When an O atom (bonded to 3 Ga; 2.96 Å from the defect) at an O vacancy holding one H (charge +1; as H on metal; the missing O was bonded to 3 Ga; nearest metals Ga at 1.7 Å, Ga at 1.9 Å, Ga at 2.3 Å, Ga at 3.0 Å and Ga at 3.7 Å) in amorphous Ga2O3 is calculated with r²SCAN (remark: not checked against measurements; a learned potential made the glass; without the cell's charged background, about 0.2 eV higher per unit of positive charge; with the core hole its sign may differ), the initial-state chemical shift of the O 1s binding energy from its mean in the defect-free film is 0.43 eV and the O 1s binding energy shift in the initial-state approximation, relative to the same atom without the defect is 0.21 eV.

We ran r2SCAN + T-matrix on Zr on Al's site in zinc-blende AlP (F-43m) (charge +1) (remark: not checked against measurements; the defect's scattering is probably a little low; a charged defect's resonance can depend on the cell's size) and found that its lowest-lying phonon scattering resonance frequency, phase-shift derived, sharp or broad is 2.6 THz.

When Tc at the Ga position in GaN (gallium mononitride) (charge +1, spin 1/2, about Cs symmetry, nucleus: Ga with 4 N at 1.93 to 1.99 Å, 3.21 Å from the atom with the most spin, mean of 2 alike) is calculated with PBEsol on HSE06 geometries (remark: the isotropic part lacks core polarization), the isotropic hf interaction constant a of ⁶⁹Ga is 90.7 MHz and the anisotropic part (A∥ − a_iso)/2 of the ⁶⁹Ga hyperfine interaction is 6.10 MHz.

When the gas-phase dissociative electron attachment e⁻ + AlMe2(hmds) → AlMe(hmds)⁻ + CH3 (hmds: bis(trimethylsilyl)amido) is calculated with ωB97M-V//ωB97X-D3(BJ) (remark: not checked against measurements), the reaction threshold energy from thermochemistry at 0 K is 2.46 eV.